{"formula": "clean Si(100)-p(2×2) with buckled dimers", "case": "band of the N-C stretch of CH2 bonded to C and N (mixed with the rock of CH3 bonded to C; the lower in wavenumber of 2 such; 2 modes per cell) at the reacting site after the step Hf(NEtMe)4 → Hf(NEtMe)3* + NEtMe*, 1.2 nm² cell", "xc": "rev-vdW-DF2", "remark": "the product may have lower forms", "mean harmonic wavenumber weighted by IR intensity [cm⁻¹]": 834}
{"formula": "α-cristobalite SiO2(101) with 4.9 single silanols per nm²", "case": "gain peak (mostly the symmetric C-H stretch of CH3 bonded to N) in the infrared difference spectrum (after less before, reacting groups only, field normal to the surface, 20 cm-1 line width) of the step O-Hf(C5H5)(NMe2)2* → O-HfH(C5H5)(NMe2)* + MeN=CH2 (earlier: HfCp(NMe2)3 binds at O-H and loses NMe2 as HNMe2), 1.6 nm² cell", "xc": "r2SCAN+rVV10", "remark": "such values missed their lab check in r2SCAN+rVV10; the product may have lower forms", "harmonic frequency [cm⁻¹]": 2964}